Calculated properties

Compound  Symmetry  System  Functional  Remark  Result  experiment
NiTeO3(110) surface  Pnma  -  r2SCAN+U  -  surface energy per unit area 0.61 J/m^2  -
BaBi2W4O16  C2/c  -  r2SCAN+rVV10  -  computed energy band gap 3.63 eV  -
Ru5ZnSi4  R-3m  -  r2SCAN  -  bulk modulus B_0 264 GPa  -
(ClOF2)(AsF6)  Pna21  -  r2SCAN+rVV10  -  shear modulus 7 GPa; Young's modulus E 20 GPa  -
CuAl2-type Cr2B  -  -  r2SCAN  -  γ at τ_max 30 %; ideal shear strength on the (001) plane along the a axis 42.4 GPa  -
TaFeB3  Cmcm  -  r2SCAN  -  ρ 10.22 g/cm³; energy above the lowest-energy combination of other phases 37 meV/atom; energy of cohesion 6.77 eV atom⁻¹; DOS(E_F) 0.29 per eV per atom  -
Cd5TeS4  I-4m2  -  derived from the RPA on formation and cohesion (on r2SCAN's orbitals)  -  heat released on formation per unit weight in the random phase approximation 0.828 kJ/g  -
TaMn2B4  Immm  -  r2SCAN  -  E_form -0.60 eV atom⁻¹  -
LiFeAlH6  R3  -  r2SCAN  -  shear modulus 47 GPa; Young's modulus E 109 GPa  -
NaLiV2O6  C2/c  -  HSE06  -  computed energy band gap 4.70 eV  -
Cu2CdSnSe3S  Cm  -  HSE06+D3  -  magnetic moment 0.00 μ_B/atom  -
In2BiAs  I-42d  -  r2SCAN  -  shear modulus 22 GPa; Young's modulus E 57 GPa  -
NdPt2In7  I4/mmm  (114) surface  r2SCAN+rVV10  -  surface energy per unit area 1.19 J/m^2  -
TaB  Cmcm  (131) surface  PBEsol  -  work function Φ 3.80 eV  TaB (Cmcm): work function 2.89 eV
SrMn7O12  Im-3  (321) surface  r2SCAN  -  surface energy per unit area 1.35 J/m^2  -
CuNbO3  C2/m  -  r2SCAN  -  bulk modulus B_0 52 GPa  -
chalcopyrite LiGaTe2  I-42d  -  r2SCAN  -  E_form -0.74 eV atom⁻¹  -
BaFeTeO6  P312  -  r2SCAN+U  -  shear modulus 39 GPa; Young's modulus E 104 GPa  -
SrMg3GeN4  Cm  -  r2SCAN  -  ρ 4.07 g/cm³; energy above the lowest-energy combination of other phases 66 meV/atom; energy of cohesion 4.16 eV atom⁻¹  -
Hg2Ge2AsP3  C2  -  r2SCAN  -  bulk modulus B_0 71 GPa  -
CsCl-type LuRh  -  -  r2SCAN  -  E_form -1.00 eV atom⁻¹  -
PrGa5  Immm  without spin polarization  r2SCAN  4f levels left out  computed energy band gap 0.00 eV  -
TmPt2B(11-22) surface  P6222  -  r2SCAN  -  work function Φ 4.27 eV  -
YFeAl  Imma  -  r2SCAN  -  E_form -0.27 eV atom⁻¹  -
Sc3MnNi8  R3m  -  r2SCAN  -  average volume per atom 13.1 Å^3/atom  -
Mn4N3  I4/mmm  -  r2SCAN  -  E_form -0.54 eV atom⁻¹  -
Zr8FeRh3  C222  -  r2SCAN  -  ρ 7.69 g/cm³; energy above the lowest-energy combination of other phases 37 meV/atom; energy of cohesion 5.97 eV atom⁻¹; DOS(E_F) 1.17 per eV per atom  -
anti-K2NiF4-type Sr4P2O  -  -  diffusion Monte Carlo on cohesion (with LDA's fixed nodes, against r2SCAN)  -  DMC correction to the cohesive energy -0.12 eV atom⁻¹  -
Au7Tl2  R-3m  -  r2SCAN  -  ρ 15.58 g/cm³; energy above the lowest-energy combination of other phases 22 meV/atom; energy of cohesion 3.13 eV atom⁻¹; DOS(E_F) 0.48 per eV per atom  -
AgCd2AlSe4  I-42m  -  r2SCAN  -  shear modulus 17 GPa; Young's modulus E 45 GPa  -
spinel ZnIn2O4  Fd-3m  -  r2SCANh  -  computed energy band gap 2.81 eV  -
CrMn2B4  Immm  -  PBEsol+DMFT at 600 K with a fixed double counting  -  smaller of the magnetic-ion shares of the valence and conduction band edge states in DMFT, taken as 0 when no gap exists or a wide band sets it 0.00 %; site-averaged persistent magnetic moment μ_Mn in DMFT 1.49 Bohr magnetons  -